First-principles data

When the complex formed by B on the Si site and a H interstitial in β-silicon nitride (total magnetization (μB): 0 for q = 0, 1 for q = -1, metastable minimum for q = -1) is calculated with r²SCAN (remark: it has rearranged away from the named sites; one charge is never the lowest (negative U); such energies were too low in their lab check), the E<sub>opt</sub> (vertical), electron photoionization to the conduction band from charge -1 is 2.01 eV and the vertical emission energy for radiative capture of a hole by the defect in charge state -1 is 2.98 eV.

When a single aluminum atom adsorbed on a suspended InSe monolayer is calculated with dielectric-dependent range-separated hybrid r²SCAN (remark: a charge is only barely stable), the stable defect charge q (E<sub>F</sub> = midgap) is 1 e, the highest stable charge state is 2 e and the most negative stable charge state is -1 e.

When the acid dissociation [Hg(OH)<sub>2</sub>(H<sub>2</sub>O)] ⇌ [Hg(OH)<sub>3</sub>]⁻ + H⁺ in water is calculated with DLPNO-CCSD(T)/CBS//B3LYP-D4 plus ωB97M-V/SMD solvation with no outer waters and a literature proton hydration energy (remark: the same calculation in ωB97M-V/SMD missed its lab check; the method's mean absolute error on like measurements is 4.4 log units), the acid ionization constant (pK_a) at 25 °C is 22.2.

When the intrinsic stacking fault on (111) in a random diamond-cubic Si0.917Ge0.083 alloy (no segregation) is calculated with r²SCAN (remark: this method missed its lab check), the stacking fault energy is 55.4 mJ/m².

When Mg-doped wurtzite ZnO with Mg on 50% of cation sites, confined to alternate (0001) planes (no applied stress or strain, modeled with a Zn<sub>24</sub>Mg<sub>24</sub>O<sub>48</sub> cell) is calculated with GGA-PBEsol (remark: not checked against measurements), the a lattice parameter is 3.265 Å and the c-axis lattice constant is 5.123 Å.

When SrHfO<sub>3</sub> with the perovskite structure (biaxially strained (001) film, ε = +3%, Pnma structure, a<sub>pc</sub> ≤ b<sub>pc</sub>, single domain, clamped (constant strain), T = 0 K) is calculated with DFT-LDA (remark: not checked against measurements), the lowest principal static dielectric constant is 25.5, the median eigenvalue of the static permittivity tensor ε<sub>s</sub> is 38.3 and the largest principal component of the total (electronic + ionic) static dielectric tensor is 63.0.

We ran r²SCAN on an O atom (bonded to 4 In; 3.41 Å from the defect) at an O vacancy (charge +2; the missing O was bonded to 2 In, 1 Ga and 1 Zn; nearest metals Zn at 2.1 Å, In at 2.5 Å, In at 2.5 Å, Ga at 2.7 Å and In at 3.5 Å) in amorphous In-Ga-Zn oxide (In:Ga:Zn = 3:1:1) (remark: such values missed their lab check; a learned potential made the glass; includes a lasting rearrangement of the glass; the sign means little, as η is near 1) and found that its C_Q (e²qQ/h) of ¹⁷O is -1.73 MHz and its η (EFG) is 0.98.

When BHOC(CH<sub>3</sub>)(CHC(CH<sub>3</sub>)(O))* on Cu(111) is calculated with RPBE//rev-vdW-DF2 (remark: the same calculation in rev-vdW-DF2 missed its lab check; some starts fell apart, so it may be short-lived), the ΔE<sub>f</sub> [BH<sub>3</sub>(g)/H<sub>2</sub>O(g)/CH<sub>4</sub>(g)/H<sub>2</sub>(g) reference] is 6.35 eV.